Calculated properties

Compound  Symmetry  System  Method  Remark  Smallest-magnitude principal value of the ¹⁷O hyperfine tensor [MHz]  Principal component of A(¹⁷O) with the second-largest magnitude [MHz]  Principal component of A(¹⁷O) with the largest absolute value [MHz]  Core-polarization contribution to the ¹⁷O isotropic hyperfine coupling constant [MHz]
monoclinic HfO2  P21/c, monoclinic  substitutional La impurity at the Hf site (La_Hf), charge +2, spin 3/2, about C1 symmetry, nucleus: O with 3 Hf at 2.09 to 2.24 Å and 1 O at 2.31 Å, 5.25 Å from the atom with the most spin  HSE  a lower, rearranged state exists  3.83  4.30  -62.1  18.9